DFT results

Y6CP2 (P2_1/c); r2SCAN; ρλ along the worst axis 74.6 ×10⁻¹⁶ Ω m²; charge-current spin polarization Pj 59 %